DFT results

compound & system & theory & remark & result \\
\hline
gaseous HfI(NMe2) & name: (dimethylamido)iodohafnium & CCSD(T)//ωB97X-D3(BJ) & not checked against measurements; spin-contaminated; probably a little low, as the bonds to iodine come out too short & anion vertical electron detachment energy (VEDE) 0.92 eV \\
gaseous CHF2CF2CH2F & name: 1,1,2,2,3-pentafluoropropane & r2SCAN-D4//ωB97X-D3(BJ) & not checked against measurements; not a one-electron transition, so may not be a spectrum's first strong band; the ion is at best metastable & VDE of the anionic complex of weakly interacting fragments 4.42 eV \\
gaseous Ru(PF3)2 & name: bis(trifluorophosphine)ruthenium & r2SCAN-D4//ωB97X-D3(BJ) & not checked against measurements & anion vertical electron detachment energy (VEDE) 2.61 eV \\
gaseous IrI & name: iridium monoiodide & CCSD(T)//ωB97X-D3(BJ) & not checked against measurements; a ground state's spin is unsure; probably a little low, as the bonds to iodine come out too short & anion vertical electron detachment energy (VEDE) 2.20 eV \\
gaseous ScBr & name: scandium monobromide & ωB97M-V//ωB97X-D3(BJ) & not checked against measurements & anion vertical electron detachment energy (VEDE) 1.29 eV \\
gaseous WCp(CO)(NO) & name: carbonyl(cyclopentadienyl)(nitrosyl)tungsten & r2SCAN-D4//ωB97X-D3(BJ) & not checked against measurements & anion vertical electron detachment energy (VEDE) 1.91 eV \\
gaseous Sb(NH2) & name: amidoantimony & r2SCAN-D4//ωB97X-D3(BJ) & not checked against measurements & anion vertical electron detachment energy (VEDE) 0.92 eV \\
gaseous OsBr & name: osmium monobromide & B2GP-PLYP-D3(BJ)//ωB97X-D3(BJ) & not checked against measurements & anion vertical electron detachment energy (VEDE) 2.39 eV \\
gaseous Mn(CO)4 & name: tetracarbonylmanganese & ωB97M-V//ωB97X-D3(BJ) & not checked against measurements; the double hybrid and the other functionals disagree & anion vertical electron detachment energy (VEDE) 2.30 eV \\
gaseous TaBr & name: tantalum monobromide & B2GP-PLYP-D3(BJ)//ωB97X-D3(BJ) & not checked against measurements; spin-contaminated & anion vertical electron detachment energy (VEDE) 1.50 eV \\
gaseous VI & name: vanadium monoiodide & PBE0-D3(BJ)//ωB97X-D3(BJ) & not checked against measurements; a ground state's spin is unsure; probably a little low, as the bonds to iodine come out too short & anion vertical electron detachment energy (VEDE) 1.10 eV \\
gaseous Hf(MeCp)(NMe2) & name: (dimethylamido)(methylcyclopentadienyl)hafnium & ωB97M-V//ωB97X-D3(BJ) & not checked against measurements; spin-contaminated & anion vertical electron detachment energy (VEDE) 0.29 eV \\